PBEsol run on SnSi2O6 (space group C2), Al substituting for Sn, 1 in 4 finished: calculated widest gap near the Fermi level = 3.319 eV, calculated gap between filled and empty levels = 0.000 eV
PBEsol run on ZnS (001) surface (space group P4₂/mnm), 15.2 Å thin film finished: ionization energy = 6.0 eV; vs experiment: ZnS (phase not stated): ionisation energy 7.5 eV